Computed values

At the rev-vdW-DF2 level, the reaction IrF6* + BH2* → IrF5* + BH2F* on Ir(111) (remark: a reactant or product has no intact minimum; further bonds break past the saddle) shows a TS Ir···F distance (bond cleavage) of 1.95 Å, a d(F–B) at the transition state for the incipient bond of 2.27 Å, a rigid-slab imaginary frequency at the first-order saddle point, given as a positive number of 42 cm⁻¹, a net adsorbate charge at the transition state from Bader analysis of -0.70 e and a ΔZPE‡ (forward) of -0.01 eV.